{"compound": "monoclinic SrLaNiRuO₆", "space_group": "No. 7", "method": "r²SCAN+U", "density [g/cc]": 6.58, "energy relative to competing phases [meV per atom]": -29}
{"compound": "NiMnO2F2", "space_group": "Cmmm", "method": "r²SCAN+U", "modulus of rigidity [GPa]": 75, "Young modulus [GPa]": 198}
{"compound": "tetragonal Nb₂CrB₂", "space_group": "No. 127", "method": "r²SCAN", "density [g/cc]": 7.54, "energy relative to competing phases [meV per atom]": 23, "cohesion energy [eV atom⁻¹]": 6.40, "N(EF) [per eV per atom]": 0.27}
{"compound": "orthorhombic CaSnN₂", "space_group": "No. 33", "method": "r²SCAN", "density [g/cc]": 4.70, "energy relative to competing phases [meV per atom]": 25, "cohesion energy [eV atom⁻¹]": 4.31}
{"compound": "cubic La₃S₄", "space_group": "No. 220", "method": "r²SCAN with the coupling to phonons", "r2SCAN Sommerfeld coefficient [mJ/(mol K²)]": 49.05}
{"compound": "Li2Pr2Cu15", "space_group": "R-3m", "system": "(01-12) surface", "method": "r²SCAN", "vacuum work function [eV]": 3.53}
{"compound": "Ca4Al6O13", "space_group": "I-43m", "system": "(211) surface", "method": "r²SCAN+U", "remark": "may be polar", "surface energy per unit area [J/m^2]": 1.79}
{"compound": "rhombohedral Te₄O₉", "space_group": "No. 148", "method": "r²SCAN+rVV10", "net magnetization [μB per atom]": 0.00}